Simulation summary

Sc2Zn3O6 [R3m], Ga substituting for Zn (site 1 of 3), 1 in 9
functional: HSE
calculated widest gap near the Fermi level: 3.440 eV
calculated gap between filled and empty levels: 0.000 eV

zirconium triselenide [#11], Mo incorporated on the Zr sublattice, 1/12 substitution
functional: DD-RSH-CAM
remark: doubtful: a hybrid seldom loses a moment, so this one has probably kept a false state from its start
net spin moment of the cell: 0.000 μB
largest spin moment on one atom: 1.025 μB

intermetallic Ti2WAl (110) [#225], 4.5-Å-thick slab
functional: HSE12
remark: doubtful: it includes the strain energy of another functional's geometry
surface energy: 2.50 J/m2

intermetallic Ag8Sn3 (100) [#12], 9.1-Å-thick slab
functional: optB88-vdW
work function: 4.46 eV